First-principles data

compound & system & functional & remark & in-plane surface stress τ in the direction of the 7.14 Å cell vector (positive in tension) [N/m] & in-plane surface stress normal to the 7.14 Å lattice vector (positive = tensile) [N/m] & absolute shear surface stress along the 7.14 Å lattice vector [N/m] \\
\hline
polar o-phase (Pca21) Hf0.5Zr0.5O2 (111) film with 10 layers of metal ions and vacuum on both sides & polarization along the c axis, alternating Hf/Zr layers, per 45 Å² surface cell: 4 adsorbed H2O per side, 1 H⁺ moved from the positive to the negative side & r2SCAN+rVV10 & not checked against measurements & 1.70 & 0.92 & 0.09 \\